| Crystal | Space group | System | Method | Result |
|---|---|---|---|---|
| hexagonal barium cobaltite | - | - | r2SCAN+U | size of the Co NMR quadrupolar coupling CQ 129 MHz; highest Co NQR frequency 24.9 MHz; principal EFG component Vzz at the O site -12.6 ×10²¹ V/m²; quadrupole asymmetry parameter for oxygen 0.21; size of the O NMR quadrupolar coupling CQ 7.79 MHz; highest O NQR frequency 2.32 MHz |
| Ag₃In₃Ga₈ | Immm, no. 71 | - | r2SCAN | plasma frequency 5.88 eV; rms Fermi velocity ⟨v_F²⟩^(1/2) 8.82 ×10⁵ m/s; λ × ρ0 13.5 ×10⁻¹⁶ Ω m²; minimum unscreened plasma frequency 5.20 eV; maximum plasma energy ħω_p 6.86 eV; product of bulk resistivity and mean free path (ρ0λ) along the optimal axis 10.3 ×10⁻¹⁶ Ω m² |
| La7Mg | Fm-3m | - | r2SCAN | N(EF) 1.00 per eV per atom |
| Ba₂ScPt₄Ga₃ | P4̄m2, no. 115 | - | r2SCAN | ε2^inter(3 eV) 7.9; ε2^inter(5 eV) 5.9 |
| Cs₃TlV₂O₈ | P3̄m1, no. 164 | - | r2SCAN shifted to the HSE06 gap | zero-frequency electronic refractive index 1.91; high-frequency dielectric constant 3.64; RI at 589 nm 1.96; long-wavelength Δn 0.012; birefringence Δn at 589 nm 0.012; Abbe number Vd 27 |
| NH₄CrF₄ | P4₂/mbc, no. 135 | - | r2SCAN+U+rVV10 | 2p-projected electron count per N site in the occupied bands 4.2; centre of gravity of the occupied N 2p states with respect to the top of the valence band -7.29 eV; 1s-projected electron count per H site in the occupied bands 0.4; centre of gravity of the occupied H 1s states with respect to the top of the valence band -7.31 eV; 3d-projected electron count per Cr site in the occupied bands 3.9; centre of gravity of the occupied Cr 3d states with respect to the top of the valence band -2.02 eV |
| Ti6MoRh5 | Cmmm | - | r2SCAN | reflectance at a wavelength of 450 nm 55 %; reflectance at a wavelength of 550 nm 56 %; reflectance at a wavelength of 633 nm 55 %; reflectance at a wavelength of 650 nm 55 % |
| La₂MgCrO₆ | P1̄, no. 2 | - | r2SCAN+U | ⟨V_Bader⟩(La) 17.4 Å3; ⟨V_Bader⟩(Mg) 4.3 Å3; ⟨V_Bader⟩(Cr) 6.5 Å3; ⟨V_Bader⟩(O) 12.0 Å3 |
| Rh₄AgZn₅ | P4/mmm, no. 123 | - | r2SCAN | reflectance at a wavelength of 450 nm 53 %; reflectance at a wavelength of 550 nm 55 %; reflectance at a wavelength of 633 nm 55 %; reflectance at a wavelength of 650 nm 55 % |
| La₂MgCu₂ | P4/mbm, no. 127 | - | r2SCAN | ⟨V_Bader⟩(La) 25.4 Å3; ⟨V_Bader⟩(Mg) 18.2 Å3; ⟨V_Bader⟩(Cu) 27.1 Å3 |
| C₂₀H₈F₁₂N₂O₈Ru₂ | P1̄, no. 2 | - | r2SCAN+rVV10 | net magnetization 0.0 Bohr magnetons per atom |
| Pb₃EuI₈ | R3̄m, no. 166 | 151Eu Mössbauer parameters | r2SCAN+rVV10 | Eu isomer shift δ (vs. EuF₃) -13.1 mm/s; Eu Mössbauer quadrupole coupling constant e²qQ 0.62 mm/s; principal EFG component Vzz at the Eu site 0.49 ×10²¹ V/m²; quadrupole asymmetry parameter for europium 0.00 |
| Y₂FeNiC | P4/mmm, no. 123 | - | r2SCAN | 2p-projected electron count per C site in the occupied bands 3.5; band center ε_2p − EF of occupied C states -3.02 eV |
| CuSO₃ | C2/m, no. 12 | - | r2SCAN+rVV10 | conduction-band effective mass 6.20 m₀ |
| CsPm(SeO4)2 | P-3 | - | r2SCAN | conduction-band effective mass 0.63 m₀ |
| MgCrO₄·11H₂O | P1̄, no. 2 | - | r2SCAN+rVV10 shifted to the HSE06 gap | direct absorption onset at α = 1 μm⁻¹ 4.65 eV; calculated optical absorption onset relative to Eg 0.00 eV; direct absorption onset at α = 10 μm⁻¹ 4.73 eV; α at 589 nm (direct transitions only) 0.00 per μm; maximum theoretical PV efficiency for a 0.5-micrometer-thick absorber (direct absorption only) 0.0 % |
| MgCu₂Al | Fm3̄m, no. 225 | - | r2SCAN | L* value 85; a* value -1; CIE 1976 b* coordinate -9; C* (CIELAB color) 9 |
| Ca₄GeI₅ | C2/m, no. 12 | - | r2SCAN+rVV10 | DOS at the Fermi level (SOC included) 0.44 per eV per atom |
| Sc₃Rh₄In | R3̄m, no. 166 | - | r2SCAN | ΔHf -1.0 eV per atom |
| Gd(SH)S | P21/m | - | r2SCAN | atomic volume 20 Å³ per atom |
| uranium oxytribromide | P4₂/mnm, no. 136 | - | r2SCAN+rVV10 | ⟨V_Bader⟩(U) 17.9 Å3; ⟨V_Bader⟩(O) 16.1 Å3; ⟨V_Bader⟩(Br) 38.2 Å3 |
| Zr4Sb3 | I-43d | 121Sb Mössbauer spectrum | r2SCAN | Sb isomer shift δ (vs. InSb) 1.99 mm/s; Sb Mössbauer quadrupole coupling constant e²qQ -2.45 mm/s; principal EFG component Vzz at the Sb site 5.60 ×10²¹ V/m²; quadrupole asymmetry parameter for antimony 0.00 |
| ZnGa₂Se₂S₂ | P1, no. 1 | - | r2SCAN | electron density-of-states effective mass 0.21 m₀; conduction-band effective DOS at 300 K 2.4e+18 cm⁻³; energy offset of the second conduction band from the first 0.93 eV; mh* 0.72 m₀; hole DOS effective mass 1.6 m₀; NV (300 K) 5.1e+19 cm⁻³ |
| La₃Al₂Sn₄ | C2/m, no. 12 | - | r2SCAN | 5d-projected electron count per La site in the occupied bands 2.2; band center ε_5d − EF of occupied La states -2.15 eV; 4f-projected electron count per La site in the occupied bands 0.1; band center ε_4f − EF of occupied La states -1.56 eV; 3p-projected electron count per Al site in the occupied bands 2.0; band center ε_3p − EF of occupied Al states -3.78 eV |